Simulation summary

Formula & Symmetry & System & Functional & Remark & Result \\
\hline
trigonal Zn$_{3}$Be$_{3}$Se$_{5}$Te & P3m1 & - & PET-OMAD-S (machine-learned potential) & - & E$_{f}$ -0.64 eV atom⁻¹ \\
AuAs3O8 & C2/m & - & r2SCAN & - & wavenumber of the lowest-lying optical phonon at the Brillouin zone centre (negative if imaginary) -68.92 cm^-1 \\
monoclinic FePtNi$_{10}$ & C2/m & uniaxial [010] strain of -0.8% & SevenNet-0 (machine-learned potential) & without LO-TO splitting & maximum zone-center phonon frequency (no LO-TO splitting) 296 cm^-1 \\
K4H2ClBr & P2/m & -3% biaxial strain in the (001) plane & r2SCAN+D4 & - & volume per atom 27.1 Å³ per atom \\